Within r²SCAN+rVV10, Pm-3m ScAl3(111) on P63/mcm Ti5Si3(10-10) is found to have a work of separation per unit area of 3.22 J/m², a closest atomic contact across the interface of 2.54 Å and a work function difference (film minus the substrate) of 0.69 eV.
Within r²SCAN+rVV10, Ag(001) on NbB(010) (CrB structure) is found to have an interface separation energy of 2.69 J/m², a work of adhesion (capped at twice the metal surface energy) of 2.59 J/m², a Young's contact angle of 0 degrees and an interface distance d_int of 2.39 Å.